At the rev-vdW-DF2 level, the (111) surface plane of L12-ordered AgCu3 (6.4 Å slab) (remark: doubtful: the k-mesh, or the interpolation on it, may be too coarse) shows a N(E) within ~0.2 eV of E_F of 0.563 states/eV per atom.
According to GGA-PBEsol, orthorhombic In4GaP4Sb in Imm2, orthorhombic has a lattice parameter a of 4.181 Å, a length of lattice vector b of 4.183 Å, a cell parameter along the c axis of 29.62 Å, a ρ_calc of 4.967 g/cm^3, an average nearest-neighbor distance of 2.534 Å and a closest atom–atom distance of 2.429 Å.
According to HSE06 hybrid DFT, the (100) surface plane of tetragonal MgSc2Au2 in P4/mbm, tetragonal (7.6 Å slab) (remark: doubtful: it includes the strain energy of another functional's geometry) has a surface formation energy of 1.51 J m⁻².
At the GGA-PBEsol level, As substituting for N (next to 3 In and 1 Sc) in Sc2In3AlN6 in P31m (1 in 18) shows a substitution energy E_sub of 2.07 eV.
According to LAK, Ge_N (5-fold site) in orthorhombic CsLi2H6N3 in Cmcm, orthorhombic (sublattice concentration 1/12) (remark: doubtful: it includes the strain energy of another functional's geometry) has a substitution energy E_sub of 2.42 eV.
At the GGA-PBEsol level, triclinic AuSbS2 in P-1, triclinic shows a bulk modulus of 20 GPa.
At the PBEsol+U level, Bi_Ti (5-fold site) in titanium(IV) oxide(B) (sublattice concentration 1/12) (remark: doubtful) shows a calculated widest gap in the density of states around E_F of 1.689 eV. When TiO2 (TiO2 (B), C2/m) is measured, the band gap is 3.0 eV (n-type).
According to HSE06 hybrid DFT, the (010) surface plane of orthorhombic Zr3Ti2N5 in Immm, orthorhombic (8.9 Å slab) has a calculated E_g of 0.00 eV.
At the GGA-PBEsol level, trigonal Sr6Sn2O in P-3m1, trigonal shows an elastic stiffness constant C44 of 10.21 GPa, a ν_H of 0.255, a longitudinal wave velocity of the polycrystalline aggregate of 3.473 km/s, a polycrystalline shear wave velocity of 1.992 km/s and a Debye temperature (elastic) of 210.0 K.
According to DFT-LDA, a (11-20) film of ZrAuGa (about 9 Å thick, with Ag for the outermost Au) has a N(E) within ~0.2 eV of E_F of 0.968 states/eV per atom.
According to r2SCAN meta-GGA, W_Ta in Cu3Au-type TaIr3 (sublattice concentration 1/8) has a N(E) within ~0.4 eV of E_F of 0.339 states/eV per atom.
According to optB88-vdW, neutral Zn_Sc in orthorhombic ScZnCrO4 in Imma, orthorhombic (28 atoms/cell) has a calculated widest gap in the density of states around E_F of 1.580 eV and a calculated E_LUMO − E_HOMO of 0.000 eV.
According to GGA-PBEsol, trigonal Rh2Pt7 in P-31m, trigonal (remark: without LO-TO splitting) has a highest-frequency Γ mode without LO–TO splitting of 200 cm⁻¹.
According to OFR2, As_Bi in hexagonal Sc2PBi in P6_3/mmc, hexagonal (sublattice concentration 1/8) (remark: doubtful: it includes the strain energy of another functional's geometry) has a substitution energy E_sub of -1.14 eV.
At the MEAM (force field) level, rhombohedral Fe6Co in R-3m, rhombohedral shows an elastic stiffness constant C44 of 71.11 GPa, a ν_H of 0.306, a longitudinal wave velocity of the polycrystalline aggregate of 6.098 km/s, a polycrystalline shear wave velocity of 3.226 km/s and a Debye temperature (elastic) of 473.4 K.
At the r2SCAN+rVV10 level, Cr substituting for In in CdIn2O4 in I41/amd (1 in 8) shows a net spin magnetisation per cell of 3 μ_B and a largest on-site spin moment of 2.612 μ_B.
At the r2SCAN+D3(BJ)-ATM level, tetragonal TaW2Mo in P4mm, tetragonal shows an E_form of -0.11 eV/atom.
At the GGA-PBEsol level, the (100) surface plane of tetragonal Fr2NbSeBr5 in I4mm, tetragonal (3.8 Å slab) shows an IP of 5.94 eV.
According to r2SCAN meta-GGA, tetragonal CoPt8 in I4/mmm, tetragonal has an elastic stiffness constant C13 of 220.5 GPa, an elastic stiffness constant C33 of 337.8 GPa, an elastic stiffness constant C44 of 109.3 GPa, a largest on-site spin moment of 2.344 μ_B, a ν_H of 0.351 and a longitudinal wave velocity of the polycrystalline aggregate of 4.325 km/s.
According to r2SCAN meta-GGA, neutral Sb_As (site 2 of 2) in triclinic Ga3Al4As2Sb5 in P1, triclinic (28 atoms/cell) has a mean outward relaxation of the nearest neighbours around the defect of 0.139 Å and a maximum atomic displacement in the host lattice of 0.172 Å.
According to HSE06 hybrid DFT, Na substituting for Zr in ZrS in P4/nmm (1 in 16) (remark: doubtful: it includes the strain energy of another functional's geometry) has a substitution energy E_sub of 0.28 eV.
According to r2SCAN+rVV10, the (010) surface plane of monoclinic Na2CrF4 in P2_1/c, monoclinic (14.0 Å slab) has a surface formation energy of 0.58 J m⁻².
At the GGA-PBEsol level, the (100) surface of CsNaHgTe2 in I-4m2 (7.1 Å film) shows a conduction band minimum below the vacuum level of 3.47 eV.
According to HSE06 hybrid DFT, the (11-20) surface plane of hexagonal SrAuBi in P-6m2, hexagonal (14.3 Å slab) has a calculated E_g of 0.00 eV.